First-principles data

C26H28CdN4O8 (P-1) by r2SCAN+rVV10 => incompressibility 21 GPa
Ba3AlN3 (P63/m) by DFT-r2SCAN => average atomic basin volume of barium from Bader analysis 29.4 Å³, average atomic basin volume of aluminum from Bader analysis 6.3 Å³, average atomic basin volume of nitrogen from Bader analysis 22.6 Å³
LiPuBe2H8 (P-3) by DFT-HSE06 => calculated minimum direct energy gap 1.69 eV
TlPHS3 (C2/m) by DFT-r2SCAN => calculated minimum direct energy gap 2.54 eV, calculated Eg (with SOC) 2.44 eV